Calculated properties

Within r2SCAN, V2MnFe (Fm-3m) is found to have an unscreened free-carrier plasma energy ħω_p of 4.62 eV, a lowest plasmon excitation energy of 15.63 eV, a percentage of solar radiation absorbed by an opaque slab of 43 %, a visible transmittance T$_{vis}$ at a film thickness of 10 nm of 23 % and an average interband contribution to Im(ε) in the 800–2500 nm range of 34.

HfTiMnRu (#216) was studied in r2SCAN, where its unscreened free-carrier plasma energy ħω_p equals 4.80 eV, its lowest plasmon excitation energy equals 10.44 eV, its percentage of solar radiation absorbed by an opaque slab equals 42 %, its visible transmittance T$_{vis}$ at a film thickness of 10 nm equals 21 % and its average interband contribution to Im(ε) in the 800–2500 nm range equals 34.

Co$_{2}$Ni$_{3}$Cu (#123) was studied in r2SCAN, where its formation energy equals 0.01 eV per atom.

Mo$_{2}$Pt$_{9}$Zn (#123) was studied in r2SCAN, where its unsigned on-site spin magnetic moment (Mo, w/ SOC) equals 1.00 μB and its total m$_{s}$ (with SOC) equals 2.47 μB per formula unit.

Within r2SCAN+rVV10, CsKEu$_{2}$Bi$_{2}$ (#99) is found to have a normalized first moment of the occupied Eu 4f projected density of states about the VBM of -0.09 eV, a Bi 6s electron count per atom (filled states) of 1.6, a normalized first moment of the occupied Bi 6s projected density of states about the VBM of -10.21 eV, a Bi 6p electron count per atom (filled states) of 4.1 and a normalized first moment of the occupied Bi 6p projected density of states about the VBM of -1.60 eV.

Within r2SCAN, HfNbGaC (#164) is found to have a 450 nm reflectance of 51 %, a 550 nm reflectance of 49 %, a 633 nm reflectance of 50 % and a 650 nm reflectance of 50 %.

Sc2RuGeSi (C2/m) was studied in r2SCAN, where its elastic constant C$_{44}$ equals 61.9 GPa, its elastic constant C$_{55}$ equals 73.3 GPa, its elastic constant C$_{66}$ equals 89.4 GPa, its elastic constant C$_{15}$ equals -5.5 GPa, its elastic constant C$_{25}$ equals 0.4 GPa and its elastic constant C$_{35}$ equals 17.6 GPa.

Within r2SCAN, BaCuZn (#187) is found to have an unsigned quadrupole coupling constant (QCC) of Cu of 23.1 MHz, a Cu NQR frequency ν$_{NQR}$ (highest line) of 11.6 MHz, a main component V$_{zz}$ of the EFG tensor at Zn of 6.16 ×10²¹ V/m², an EFG asymmetry (Zn) of 0.00, an unsigned quadrupole coupling constant (QCC) of Zn of 18.2 MHz and a Zn NQR frequency ν$_{NQR}$ (highest line) of 5.45 MHz.

Within r2SCAN+rVV10, Ba2AgSe3 (Cmcm) is found to have a calculated band gap of 0.00 eV.

CsRb2KBr4 (P2/m) was studied in r2SCAN+rVV10, where its E_above_hull equals 26 meV/atom, its atomization energy per atom equals 3.14 eV per atom and its density ρ equals 3.38 g cm⁻³.

Na$_{4}$CoO$_{4}$ (#2) was studied in r2SCAN+U, where its elastic constant C$_{24}$ equals 4.8 GPa, its elastic constant C$_{25}$ equals 6.5 GPa, its elastic constant C$_{26}$ equals 2.5 GPa, its elastic constant C$_{34}$ equals -9.8 GPa, its elastic constant C$_{35}$ equals 3.8 GPa and its elastic constant C$_{36}$ equals 1.6 GPa.

Within r2SCAN, Y2RuPt3Al4 (P-4m2) is found to have an Y 4d electron count per atom (filled states) of 1.9, an Y 4d-band center vs. E$_{F}$ (occupied states) of -2.68 eV, a Ru 4d electron count per atom (filled states) of 7.6, a Ru 4d-band center vs. E$_{F}$ (occupied states) of -2.05 eV, a Pt 5d electron count per atom (filled states) of 9.0 and a Pt 5d-band center vs. E$_{F}$ (occupied states) of -4.08 eV.

Within r2SCAN, Zr3NbMn8 (Cm) is found to have an elastic constant C$_{44}$ of 83.2 GPa, an elastic constant C$_{55}$ of 72.1 GPa, an elastic constant C$_{66}$ of 79.9 GPa, an elastic constant C$_{15}$ of 6.1 GPa, an elastic constant C$_{25}$ of -4.3 GPa and an elastic constant C$_{35}$ of 8.1 GPa.

Within r2SCAN+U, Mn$_{7}$SiO$_{12}$ (#142) is found to have an average Bader volume per Mn atom of 8.5 Å^3, an average Bader volume per Si atom of 2.7 Å^3 and an average Bader volume per O atom of 12.4 Å^3.

LiWO3 (C2/m) was studied in r2SCAN+U, where its formation energy equals -2.20 eV per atom.

Within r2SCAN+rVV10, Ba$_{2}$Pt$_{2}$Al (#166) is found to have an unsigned quadrupole coupling constant (QCC) of Al of 9.77 MHz and an Al NQR frequency ν$_{NQR}$ (highest line) of 2.93 MHz.